formula & symmetry & system & theory & remark & result & experiment \\
\hline
Cd$_{2}$SSe & R3m, rhombohedral & - & DFT-LDA & - & calculated largest energy gap near the Fermi level 0.376 eV; calculated energy of the lowest unoccupied state relative to the highest occupied state 0.376 eV & - \\
wurtz-stannite MgCu$_{2}$SiS$_{4}$ & - & $\mathrm{Be_{Si}}$, 1 in every 4 substituted & r2SCAN meta-GGA & - & calculated largest energy gap near the Fermi level 2.402 eV; calculated energy of the lowest unoccupied state relative to the highest occupied state 0.000 eV & undoped MgCu2SiS4 (orthorhombic, Pmn21): band gap = 3.2 eV \\
Zr$_{8}$NO$_{3}$ & C2/m, monoclinic & $\mathrm{O_{i}}^{0}$, 36-atom supercell, elemental reference states & GGA-PBEsol & - & formation enthalpy -4.99 eV & - \\
HgZn$_{2}$STe$_{2}$ & P3m1, trigonal & - & r2SCAN meta-GGA & - & lattice constant a 4.256 Å; lattice constant c 10.58 Å & - \\
Ca$_{2}$AlF$_{8}$ & C2/m, monoclinic & - & r2SCAN+D3(BJ)-ATM & - & calculated E$_{gap}$ 0.00 eV & - \\
W$_{2}$TiMoTe$_{8}$ & P1, triclinic & $\mathrm{Al_{Mo}}$, 1 in every 4 substituted & r2SCAN+rVV10 & - & mean density of states in a window of roughly ±0.4 eV centred on E$_{F}$ 0.404 states/eV per atom & - \\
YFeGe2 & R-3m & (11-20) surface, 4.0 Å film & MACE-MPA-0 (machine-learned potential) & not the ground state & surface energy 1.10 J m-2 & - \\
Hf$_{3}$Zr$_{2}$TiN$_{6}$ & P-3m1, trigonal & $\mathrm{P_{N}}$ (site 3 of 3), 1 in every 24 substituted & r2SCAN+D3(BJ)+SOC & doubtful: it includes the strain energy of another functional's geometry & substitutional energy 3.03 eV & - \\
WFe$_{2}$Ni & I-4m2, tetragonal & - & PBEsol+SOC & - & magnetic moment 0.70 Bohr magnetons per atom & - \\
(10-10) BaMnP$_{2}$S$_{8}$ surface & P-3, trigonal & slab thickness = 10.0 Å & GGA-PBEsol & - & surface energy 0.51 J m-2 & - \\
Mg$_{2}$SeIBr & C2/m, monoclinic & - & MS0 & doubtful & directionally averaged hole effective mass (harmonic mean) 0.658 mₑ & - \\
(110) MgTiAuAg surface & F-43m, cubic & slab thickness = 6.8 Å & r2SCAN meta-GGA & - & surface energy 1.33 J m-2 & - \\